Computed values

Crystal; Space group; Theory; Energy of formation [eV per atom]
Ba₄SeS₂Te; No. 47; r2SCAN; -2.30
Sc₃ZnGa₂; No. 123; r2SCAN; -0.60
ScPt₂Sn; No. 139; r2SCAN; -0.94
Fe₅Ga; No. 65; r2SCAN; -0.07
GaAl₃N₃P; No. 8; PET-MAD-S 1.6 (machine-learned potential); -0.93
Zr2InN; P63/mmc; MACE-MPA-0 (machine-learned potential); -1.09
Ti₆Al₃CN₂; No. 8; r2SCAN; -1.13
Cd₂Zn₃S₄Se; No. 119; r²SCAN+D4; -0.92